At the r2SCAN level, Se replacing P (SeP) (site 3 of 5) in In5GaP5Sb [Pmm2, #25] (1-in-20 replacement) shows a substitutional energy of 0.20 eV.
According to WC, a BeCd3Te4(100) slab [I-42m, #121] (15.7 Å thin film) has a CBM depth below vacuum of 4.72 eV.
At the HISS level, an ordered Mg0.5Cd0.25Hg0.25Te(11-20) slab [P3m1, #156] (6.9 Å thin film) shows a calculated energy band gap of 2.82 eV.
At the r2SCAN+D3(BJ) level, WReTe4 [P-1, #2] shows a volume of 25.9 A^3/atom.
At the AM05 level, a neutral Ru-on-La antisite in SrLaRu2Ge2 [P4mm] (24-atom cell, from the pure elements) (remark: doubtful: it includes the strain energy of another functional's geometry) shows an E_f of 4.26 eV.
At the HSE06 level, P replacing N (P_N) (site 2 of 3) in Ti6V2CN3 [Cm, #8] (with 11.1% phosphorus) shows a density of states within about 0.4 eV of the Fermi energy of 0.429 states/eV per atom.
According to r2SCAN, Zn substituting for Ga in Ba5InGa2 [Fmmm] (1 in 8) has a unit-cell parameter a of 12.52 Å, a unit-cell parameter b of 12.55 Å, a c lattice constant of 17.28 Å, a ⟨dNN⟩ at the dopant site of 2.447 Å and a ΔV/V (per-atom volumes) of 0.194 %.
At the MACE-MPA-0 (machine-learned potential) level, Nb5S2 [I4/mmm, #139] (remark: without LO-TO splitting) shows a maximum zone-center phonon frequency (no LO-TO splitting) of 232 cm⁻¹.
At the PBEsol level, LiCa5Zn5Sn [Imm2] shows a volume of 22.6 A^3/atom.
At the r2SCAN+D3(BJ) level, Re on the Sn site in SnS₂ [I4₁/amd] (1/8 substitution) shows a substitutional energy of 0.67 eV.
According to SCAN, a neutral Te-on-Hf antisite (TeHf) (11-fold site) in Hf6PtTe2 [P31m, #157] (supercell of 27 atoms) has a density of states within about 0.4 eV of the Fermi energy of 0.598 states/eV per atom.
At the GAM level, a neutral Cr vacancy (Vac_Cr) (site 1 of 3) in Ta3VCr7Al [P3m1, #156] (36-atom supercell, referenced to the pure elements) (remark: doubtful: it includes the strain energy of another functional's geometry) shows an E_f of 3.82 eV.